| Formula | Symmetry | Method | Heat of formation [eV/atom] | measured |
|---|---|---|---|---|
| hexagonal ReIn<sub>3</sub>P<sub>2</sub> | P-6m2 | r2SCAN+rVV10 | -0.18 | - |
| SeO3 | R-3c | DFT (r2SCAN) | -0.18 | SeO3 (P-421c): formation enthalpy -39.9 kcal/mol, or -0.433 eV/atom (298 K) |
| ScGa(CN2)3 | P-6c2 | DFT (r2SCAN) | -0.39 | - |
| trigonal PbHgSe<sub>2</sub> | P3m1 | optB86b-vdW | -0.30 | - |
| Ca2Pd2Cd | Immm | DFT-PBE | -0.67 | - |
| Lu5Zn2N5 | I4/mmm | r2SCAN+rVV10 | -1.75 | - |
| tetragonal Zr<sub>4</sub>CN<sub>3</sub> | P4/mmm | DFT (r2SCAN) | -1.73 | - |
| orthorhombic CsHoCdTe<sub>3</sub> | Cmcm | DFT (r2SCAN) | -1.30 | - |